Simulation summary

[r2SCAN+rVV10] (101)-oriented alpha-cristobalite SiO₂ with a silanol number of 4.9 OH/nm2 (all single silanols), reaction Sn-O-H* + SiMe3(NMe2) → Sn-O-SiMe3* + HNMe2 (next cycle's ligand exchange; following O-H* + SnCl4 → O-SnCl3* + HCl and then O-SnCl3* + H2O → O-SnCl2(OH)* + HCl and then O-SnCl2(OH)* + H2O → O-SnCl(OH)2* + HCl and then O-SnCl(OH)2* + H2O → O-Sn(OH)3* + HCl; the grafted Sn is bonded to one O and one OH of the surface), 1.63 nm² cell (remark: the reference surface relaxed to a lower form; the saddle covers only a later part of the step; the starting fragment isn't quite the equation's): change in the supercell dipole moment along the outward surface normal from the pre-reaction surface to the TS = 0.17 e Å